Simulation summary

| Compound | Case | Theory | Remark | Result |
|---|---|---|---|---|
| methyl-terminated amorphous SiO₂ with residual OH (2.8 Si-CH₃ and 1.4 OH per nm²), a model of SiOCH | reaction C-H* + RuO4 → C-(RuO4·H)* at a full inhibitor layer of octylphosphonic acid (bound by OctPO3H2 + OH* → PC8H18O3* + H2O; 0.7 per nm²), 1.45 nm² supercell | ωB97M-V//r2SCAN+rVV10 | not checked against measurements; an unconfirmed saddle; one patch of a glass that a learned potential made; the slab may have a lower form | transition-state energy relative to the separated reactants 0.72 eV; transition-state energy relative to the adsorbed state 1.21 eV; TS energy on the inhibited surface relative to that on the uninhibited surface, each at its best site -0.07 eV |
| bare W(110) surface | reaction [C7H18NSi]* + Hf(NMe2)4 → NMe2* + [C7H18NSi]Hf(NMe2)3* (Hf(NMe2)4 = tetrakis(dimethylamido)hafnium) at a full inhibitor layer of (diethylamino)trimethylsilane (bound by SiMe3(NEt2) → SiC7H18N* + ½ H2; 2.0 per nm²), 1.48 nm² supercell | optB88-vdW//r2SCAN+rVV10 | not checked against measurements; an unconfirmed saddle | transition-state energy relative to the separated reactants 1.37 eV |
| bare Ru(0001) | reaction Ru(chd)(CO)3 → Ru(chd)(CO)2* + CO* (Ru(chd)(CO)3 = tricarbonyl(1,3-cyclohexadiene)ruthenium) at a full inhibitor layer of trimethoxy(propyl)silane (bound by Si(nPr)(OMe)3 → SiC6H15O3* + ½ H2; 1.9 per nm²), 1.57 nm² cell | rev-vdW-DF2//r2SCAN+rVV10 | not checked against measurements; the inhibitors move aside, over an unknown barrier; the top may be a constrained point on the way into the layer | transition-state energy relative to the separated reactants 0.93 eV; TS energy on the inhibited surface relative to that on the uninhibited surface, each at its best site 4.37 eV |
| organosilicate glass (SiCOH) with two methyl groups to three Si (modelled as Si27C18O45H54) | reaction Si-CH3 + H2O → Si-OH + CH4 of one molecule with one Si-CH3 bond, at one 1.84 Å bond picked as typical, with the attacked Si bonded to 3 O and 1 C, and the leaving C to 3 H and 1 Si at angles of 110°, 111° and 111° to the bond | r2SCAN on r2SCAN+rVV10 geometries | barely checked against measurements; the glass is a bond-switching model; probably about 0.2 eV too low, to judge by coupled cluster on molecules | reaction barrier measured from the free molecule and the empty glass 1.87 eV; activation energy Ea from the lowest-energy pre-reaction state at the bond 2.14 eV |
| amorphous HfO2 with 6.7 OH per nm² | reaction O-H* + HfCl4 → O-HfCl3* + HCl at a full inhibitor layer of trimethoxy(propyl)silane (bound by Si(nPr)(OMe)3 + H* → SiC5H13O2* + CH4O; 2.5 per nm²), 1.19 nm² cell | optB88-vdW//r2SCAN+rVV10 | not checked against measurements; from a constrained structure, not a true saddle; one patch of a glass that a learned potential made; the true top may be higher | transition-state energy relative to the separated reactants 0.50 eV; transition-state energy relative to the adsorbed state 1.66 eV; TS energy on the inhibited surface relative to that on the uninhibited surface, each at its best site 1.99 eV |
| OH-terminated amorphous Al₂O₃ (7.2 OH nm⁻²) | reaction O-H* + AlMe2(OiPr) → O-AlMe2* + iPrOH (AlMe2(OiPr) = isopropoxodimethylaluminium) at a full inhibitor layer of (dimethylamino)trimethylsilane (bound by SiMe3(NMe2) + H* → SiC3H9* + C2H7N; 2.7 per nm²), 1.11 nm² supercell | optB88-vdW//r2SCAN+rVV10 | not checked against measurements; one patch of a glass that a learned potential made; the slab has a lower form; the top may be a constrained point on the way into the layer | transition-state energy relative to the separated reactants -0.46 eV; TS energy on the inhibited surface relative to that on the uninhibited surface, each at its best site 1.95 eV |
| amorphous Si₃N₄ with 4.3 NH₂ and 4.3 NH per 100 Å² of surface | reaction N-H* + Ru(PhEt)(Et-chd) → N-Ru(Et-chd)(PhEt·H)* (Ru(PhEt)(Et-chd) = (1-ethyl-1,4-cyclohexadiene)(ethylbenzene)ruthenium) at a full inhibitor layer of acetic acid (bound by AcOH + NH2* → C2H3O2* + NH3; 4.3 per nm²), less one molecule per cell,, 1.16 nm² supercell | HSE06-D3(BJ)//r2SCAN+rVV10 | not checked against measurements; a spectator ligand has slipped on or left its metal; an unconfirmed saddle; its edge-sharing tetrahedra may be unusually reactive; one patch of a glass that a learned potential made; the slab has a lower form | transition-state energy relative to the separated reactants 1.83 eV; TS energy on the inhibited surface relative to that on the uninhibited surface, each at its best site 0.85 eV |
| bare Mo(110) | reaction Hf(MeCp)2Me(OMe) → Hf(MeCp)2(OMe)* + Me* (Hf(MeCp)2Me(OMe) = methoxo(methyl)bis(methylcyclopentadienyl)hafnium), 1.12 nm² cell | RPBE//r2SCAN+rVV10 | r2SCAN+rVV10 missed its lab check on barriers | transition-state energy relative to the separated reactants 1.42 eV |
| wz-CoO(0001) with 5.7 bridging OH nm⁻², as a model of the native oxide on cobalt | reaction O-H* + Ru(EtCp)2 → O-Ru(EtCp)* + EtCpH (Ru(EtCp)2 = bis(ethylcyclopentadienyl)ruthenium) at a full inhibitor layer of butanethiol (bound by BuSH + OH* → C4H9S* + H2O; 5.7 per nm²), less one molecule per cell,, 1.40 nm² supercell | rev-vdW-DF2//r2SCAN+rVV10 | not checked against measurements; a structure isn't fully relaxed; from a constrained structure, not a true saddle; this method nearly closes the oxide's gap | transition-state energy relative to the separated reactants 5.39 eV; transition-state energy relative to the adsorbed state 5.92 eV; TS energy on the inhibited surface relative to that on the uninhibited surface, each at its best site 4.35 eV |
| bare TiN(100) slab | reaction [C4H12NSi]* + Mo(NtBu)2(NMe2)2 → NMe2* + [C4H12NSi]Mo(NtBu)2(NMe2)* (Mo(NtBu)2(NMe2)2 = bis(tert-butylimido)bis(dimethylamido)molybdenum) at a full inhibitor layer of bis(dimethylamino)dimethylsilane (bound by SiMe2(NMe2)2 → SiC4H12N* + C2H6N*; 1.1 per nm²), 1.78 nm² supercell | r2SCAN+rVV10 | not checked against measurements; its electronic state is in doubt | transition-state energy relative to the separated reactants 1.93 eV; transition-state energy relative to the adsorbed state 2.83 eV |
| bare Cu(111) surface | reaction RuO4 → RuO3* + O* at a full inhibitor layer of ethanethiol (bound by EtSH → C2H5S* + ½ H2; 6.1 per nm²), less one molecule per cell,, 1.48 nm² supercell | r2SCAN+rVV10 | not checked against measurements; from a constrained structure, not a true saddle | transition-state energy relative to the separated reactants -2.47 eV; transition-state energy relative to the adsorbed state 0.55 eV; TS energy on the inhibited surface relative to that on the uninhibited surface, each at its best site 0.34 eV |
| FSG (SiOF) with 7 at.% F (modeled as Si₃₆F₈O₆₈) | reaction Si-O + HF → Si-F + H-O of one molecule with one Si-O bond, for one representative 1.62 Å Si–O bond, attacked Si coordinated by 4 O, leaving O by 2 Si, Si–O–Si angle 150° | r2SCAN+rVV10 | barely checked against measurements; the glass is a bond-switching model; probably about 0.2 eV too low, to judge by coupled cluster on molecules | reaction barrier measured from the free molecule and the empty glass 0.98 eV; activation energy Ea from the lowest-energy pre-reaction state at the bond 1.35 eV |
| a-BN with sp² hybridization | reaction B-N + H2 → B-H + H-N of one molecule with one B-N bond, lowest among the bonds of this kind examined | rev-vdW-DF2 on r2SCAN+rVV10 geometries | barely checked against measurements; the glass is a bond-switching model; probably about 0.2 eV too low, to judge by coupled cluster on molecules; the H passes by way of another atom | reaction barrier measured from the free molecule and the empty glass 0.18 eV |
| OH-terminated amorphous Ta₂O₅ (4.7 OH nm⁻²) | reaction [C4H9S]* + MoO2Cl2 → Cl* + [C4H9S]MoO2Cl at a full inhibitor layer of butanethiol (bound by BuSH + OH* → C4H9S* + H2O; 3.1 per nm²), 1.27 nm² supercell | HSE06-D3(BJ)//r2SCAN+rVV10 | not checked against measurements; an unconfirmed saddle; one patch of a glass that a learned potential made; the slab has a lower form | transition-state energy relative to the separated reactants -0.64 eV; transition-state energy relative to the adsorbed state 0.50 eV |
| amorphous InGaZnO4 with 6.9 OH per nm² | reaction O-[C3H9Si]* + HfCl4 → O-HfCl3* + [C3H9Si]Cl at a full inhibitor layer of (dimethylamino)trimethylsilane (bound by SiMe3(NMe2) + H* → SiC3H9* + C2H7N; 3.4 per nm²), 1.16 nm² cell | optB88-vdW//r2SCAN+rVV10 | not checked against measurements; one patch of a glass that a learned potential made; the slab has a lower form | transition-state energy relative to the separated reactants 1.50 eV; transition-state energy relative to the adsorbed state 1.99 eV; reaction energy with the products still adsorbed, referenced to the separated reactants 1.42 eV; reaction energy including product desorption, relative to the separated reactants -0.02 eV |
| bare Co(0001) surface | reaction [C4H7O]* + HfCl4 → Cl* + [C4H7O]HfCl3* at a full inhibitor layer of butanal (bound by butanal → C4H7O* + ½ H2; 6.1 per nm²), less one molecule per cell,, 1.47 nm² supercell | r2SCAN+rVV10 | not checked against measurements; the reference layer relaxed to a lower form; the top may be a constrained point on the way into the layer | transition-state energy relative to the separated reactants 0.24 eV |
| borosilicate glass (Si₃₀B₈O₇₂ model, Si:B = 15:4) | reaction B-O + HF → B-F + H-O of one molecule with one B-O bond, arithmetic mean across 3 typical bonds | r2SCAN+rVV10 | barely checked against measurements; the glass is a bond-switching model; probably about 0.2 eV too low, to judge by coupled cluster on molecules; at some sites the attacked bond doesn't fully break | reaction barrier measured from the free molecule and the empty glass 0.63 eV; activation energy Ea from the lowest-energy pre-reaction state at the bond 1.08 eV |
| non-crystalline SrTiO₃ | reaction Sr-O + H2O → Sr-OH + H-O of one molecule with one Sr-O bond, lowest among the bonds of this kind examined | r2SCAN on r2SCAN+rVV10 geometries | barely checked against measurements; a learned potential made the glass; probably about 0.2 eV too low, to judge by coupled cluster on molecules; the search is unsure in glasses with a metal; the attacked bond doesn't fully break | reaction barrier measured from the free molecule and the empty glass -0.85 eV |
| OH-terminated amorphous TiO₂ (4.1 OH nm⁻²) | reaction O-H* + Ru(EtCp)2 → O-Ru(EtCp)* + EtCpH (Ru(EtCp)2 = bis(ethylcyclopentadienyl)ruthenium) at a full inhibitor layer of aniline (bound by aniline + OH* → C6H6N* + H2O; 2.7 per nm²), less one molecule per cell,, 1.46 nm² supercell | HSE06-D3(BJ)//r2SCAN+rVV10 | not checked against measurements; an unconfirmed saddle; one patch of a glass that a learned potential made | transition-state energy relative to the separated reactants 1.09 eV; transition-state energy relative to the adsorbed state 2.37 eV; TS energy on the inhibited surface relative to that on the uninhibited surface, each at its best site 0.75 eV |